Computed values

Compound & Space group & Case & Method & Remark & Formation enthalpy [eV] \\
\hline
Hf2TiS2Se4 & P-3m1 & neutral S vacancy, 36-atom cell, from the pure elements & DFT (r2SCAN) & doubtful: it includes the strain energy of another functional's geometry & 2.29 \\
Ir$_2$MgSn$_2$ & Pmmn & neutral $\mathrm{V_{Ir}}$ (8-fold site), 30-atom cell, from the pure elements & DFT (PBEsol) & - & 0.82 \\
ordered W$_{0.125}$Mo$_{0.875}$ & R-3m & neutral $\mathrm{V_{Mo}}$ (site 1 of 3), 32-atom cell, Mo-rich & r2SCAN+SOC & doubtful: it includes the strain energy of another functional's geometry & 3.17 \\
Ga$_2$S$_2$Te$_2$Zn & P1 & neutral $\mathrm{Ga_{Zn}}$, 35-atom cell, from the pure elements & BEEF-vdW & doubtful: it includes the strain energy of another functional's geometry & 1.22 \\
LaSc5Rh4 & P4/mmm & neutral Sc-on-Rh antisite (site 2 of 2), 40-atom cell, from the pure elements & DFT (PBEsol) & - & 2.99 \\
LiO$_6$ScTi$_2$ & R3 & neutral $\mathrm{Li_{Sc}}$, 40-atom cell, from the pure elements & SevenNet-0 (machine-learned potential) & - & 7.00 \\
ordered Hf$_{0.6}$Ti$_{0.4}$Se$_{1.8}$Te$_{0.2}$ & P3m1 & neutral $\mathrm{V_{Se}}$ (site 1 of 9), 45-atom cell, from the pure elements & rVV10 & - & 3.50 \\
Pt$_3$Se$_4$ & R-3m & neutral $\mathrm{V_{Pt}}$ (next to 6 Se), 28-atom cell, Se-rich & hybrid DFT (HSE06) & doubtful: it includes the strain energy of another functional's geometry & 2.98 \\